DFT results

The reaction [C2H3O2]H* + Hf(NMe2)4 → [C2H3O2]Hf(NMe2)3* + HNMe2 (Hf(NMe2)4 = tetrakis(dimethylamido)hafnium) at a full inhibitor layer of acetic acid (bound by AcOH + OH* → C2H3O2* + H2O; 3.9 per nm²), less one molecule per cell, on amorphous Ta2O5 with 4.7 OH per nm² (1.27 nm² cell) was studied in r2SCAN+rVV10 (remark: one patch of a glass that a learned potential made; the slab has a lower form), where its Bader charge on the reacting H atom in the transition state equals 0.65 e, its Bader charge on the reacting O atom in the transition state equals -1.21 e, its Bader charge on the reacting Hf atom in the transition state equals 2.47 e and its Bader charge on the reacting N atom in the transition state equals -1.25 e. The reaction O-H* + ZrCp(NMe2)3 → O-Zr(C5H5)(NMe2)2* + HNMe2 (first ligand exchange) on m-HfO₂(001) surface hydroxylated with 7.6 bridge-bonded OH per nm² (cell cross-section 1.06 nm² parallel to the surface) was studied in r2SCAN+rVV10 (remark: crowded by its periodic images), where its Bader charge on the reacting H atom in the transition state equals 0.59 e, its Bader charge on the reacting Zr atom in the transition state equals 2.38 e and its Bader charge on the reacting N atom in the transition state equals -1.21 e. Within r2SCAN+rVV10, the reaction N-H* + Hf(NMe2)4 → N-Hf(NMe2)3* + HNMe2 (first ligand exchange) on β-Si3N4(10-10) with 4.5 NH2 and 4.5 NH per nm² (1.32 nm² cell) is found to have a Bader charge on the reacting H atom in the transition state of 0.48 e and a Bader charge on the reacting Hf atom in the transition state of 2.53 e. The reaction O-H* + RuO4 → O-RuO3(OH)* at a full inhibitor layer of butyltrihydroxysilane (bound by Si(nBu)(OH)3 + H* → SiC4H11O2* + H2O; 2.8 per nm²), less one molecule per cell, on amorphous SiO₂ surface bearing 4.1 OH groups per nm² (cell footprint 1.45 nm²) was studied in r2SCAN+rVV10 (remark: one patch of a glass that a learned potential made; the slab has a lower form), where its Bader charge on the reacting H atom in the transition state equals 0.65 e and its Bader charge on the reacting Ru atom in the transition state equals 2.46 e. Within r2SCAN+rVV10, the reaction O-H* + AlMe2(OiPr) → O-AlMe(OiPr)* + CH4 (AlMe2(OiPr) = isopropoxodimethylaluminium) on Cu2O(100) with 5.6 bridging OH per nm² (a model of copper's native oxide) (1.43 nm² cell) is found to have a Bader charge on the reacting H atom in the transition state of 0.47 e, a Bader charge on the reacting Al atom in the transition state of 2.48 e and a Bader charge on the reacting C atom in the transition state of -0.64 e. The reaction [C4H9O3P]H* + Hf(OtBu)4 → [C4H9O3P]Hf(OtBu)3* + tBuOH (Hf(OtBu)4 = tetrakis(tert-butoxo)hafnium) at a full inhibitor layer of butylphosphonic acid (bound by BuPO3H2 → PC4H10O3* + ½ H2; 5.4 per nm²), less one molecule per cell, on clean Cu(111) (cell footprint 1.48 nm²) was studied in r2SCAN+rVV10 (remark: an unconfirmed saddle; the reference layer relaxed to a lower form), where its Bader charge on the reacting H atom in the transition state equals 0.64 e and its Bader charge on the reacting Hf atom in the transition state equals 2.65 e. The reaction O-H* + MoOCl4 → O-MoOCl3* + HCl on hydroxylated m-ZrO₂(-111) slab carrying 4.5 bridging OH per nm² (cell footprint 1.33 nm²) was studied in r2SCAN+rVV10, where its Bader charge on the reacting H atom in the transition state equals 0.60 e, its Bader charge on the reacting Mo atom in the transition state equals 2.55 e and its Bader charge on the reacting Cl atom in the transition state equals -0.63 e.